PET-OMat-S (machine-learned potential) gives Sr<sub>3</sub>Cd<sub>2</sub>SnGe [Imm2, No. 44] a bulk modulus of 28 GPa. DFT-r2SCAN gives Sr<sub>2</sub>RhMnN [P4/mmm, No. 123] a bulk modulus of 62 GPa.